Computed values

Formula & System & Method & Remark & Result \\
\hline
β-ZrF₄(100) bearing one additional ZrF₄ unit & added Zr atom (originally bonded to 6 F) carrying 3 Me2amd (the surface has 3 F fewer; Me2amd = N,N'-dimethylacetamidinate), in-plane supercell area: 1.54 nm2 & r²SCAN+rVV10 & a state may be metastable & QTAIM charge of the Zr atom 2.60 e; net Bader charge of all ligands -1.66 e; distance the Zr atom is displaced outwards 1.30 Å; shortest surface bond of the Zr atom 2.28 Å; number of remaining Zr–surface bonds 2 \\
(100) surface of β-ZrF₄ & top Zr atom (originally bonded to 6 F) carrying 3 acac (the surface has 3 F fewer), in-plane supercell area: 1.54 nm2 & r²SCAN+rVV10 & a state may be metastable; crowded by its periodic images & QTAIM charge of the Zr atom 2.90 e; net Bader charge of all ligands -1.76 e; distance the Zr atom is displaced outwards 0.12 Å; shortest surface bond of the Zr atom 2.11 Å; number of remaining Zr–surface bonds 5 \\
fluorinated monoclinic ZrO2(-111), with 18.0 F per nm² & top Zr atom (originally bonded to already come out onto the surface, 6.4 Å from its site, and has 6 F) carrying 1 I (the surface has 1 F fewer), in a rebuilt form of the surface, 1.33 nm² cell & r²SCAN+rVV10 & the surface has many rebuilt forms, and lower ones may exist; the surface is metastable, as it has a lower form & QTAIM charge of the Zr atom 2.67 e; distance the Zr atom is displaced outwards 0.00 Å; shortest surface bond of the Zr atom 2.20 Å; number of remaining Zr–surface bonds 3 \\